First-principles data

compound & symmetry & system & functional & density of states within about 0.4 eV of the Fermi level [states/eV per atom] \\
\hline
InAl5N4P2 & Cm & neutral Al vacancy (site 5 of 5), 36-atom cell & HSE06 & 0.097 \\